We ran PET-OMat-S (machine-learned potential) on Pd2NiGe4 (space group R-3m) and found that its average volume per atom is 17.0 Å³/atom. We ran hybrid DFT (HSE06) on Ni3Cu7 (space group C2/m) and found that its mean density of states in a window of roughly ±0.2 eV centred on E_F is 0.280 states/eV per atom. When the (101) surface of Zr4Ru (space group I4/m) (12.1 Å film) is calculated with PET-OMAD-S (machine-learned potential), the surface energy σ is 2.04 J/m². We ran DFT (PBEsol) on a (101) slab of magnesium indium selenide MgIn2Se4 (space group I-42m) (film thickness 5.2 Å) and found that its surface energy σ is 0.32 J/m².